DFT results

| Crystal | Symmetry | Theory | Magnetic moment [μ_B/atom] |
|---|---|---|---|
| zirconium telluride (ZrTe5) | Cmcm, orthorhombic | r²SCAN+rVV10 | 0.00 |
| BiZn4Cr3(P2O7)4 | P1, triclinic | r²SCAN+U | 0.00 |